Calculated properties

Crystal  Space group  Case  Method  Remark  Result  lab value
YAl2  Fd-3m  +1% biaxial strain in the (001) plane  PW91  -  V/N 20.7 Å³ per atom  -
InGa₄P₂Sb₃  R3m  -0.75% biaxial strain in the (0001) plane  PBE+D3(BJ)  -  electronic DOS in a window of about ±0.2 eV centered on the Fermi energy 0.029 states/eV per atom  -
Sn₂SO₅  C2/m  -  DFT (LDA)  doubtful: it includes the strain energy of another functional's geometry  E_form -1.63 eV per atom  -
Ge6SeTe5  Cm  +2% biaxial strain in the (001) plane  DFT (r2SCAN)  -  calculated bandgap 0.42 eV  -
CdBeSeTe  Pmm2  -  PET-OMat-S+D3(BJ) (machine-learned potential)  -  V/N 24.8 Å³ per atom  -
Ni₂InSb  Pmm2  at 4 GPa  PET-OMAD-S (machine-learned potential)  -  V/N 15.8 Å³ per atom  -
As₂FeAlO₆  C2/m  -  DFT (PBEsol)  -  mass density 5.094 g/cm³; mean nearest-neighbour (NN) spacing 1.853 Å; a 5.659 Å; unit-cell parameter b 5.155 Å; cell length c 7.345 Å; angle β between the conventional lattice vectors a and c 90.03 degrees  -
TaNb₃N₄  R-3m  at 1.5 GPa  DFT (PBEsol)  -  dilatation ΔV/V -0.437 %  -
HfTiO₄  P2₁  -  DFT (PBEsol)  -  a 4.830 Å; unit-cell parameter b 4.922 Å; cell length c 5.077 Å; mass density 7.990 g/cm³; mean nearest-neighbour (NN) spacing 1.962 Å; angle β between the conventional lattice vectors a and c 90.08 degrees  HfTiO4 (Pbcn): density = 7.21 g/cm³
HfSnS₂Se₂  -  2D slab, +1.5% biaxial strain in its plane  DFT (PBEsol)  -  work function Φ 6.01 eV  -
CsBaI3  Pnma  -0.75% uniaxial strain along [001]  DFT (PBEsol)  -  V/N 48.0 Å³ per atom  -
MgCdTe2  P4/mmm  -1.5% uniaxial strain along [001]  DFT (r2SCAN)  without LO-TO splitting  maximum zone-center phonon frequency (no LO-TO splitting) 165 cm-1  -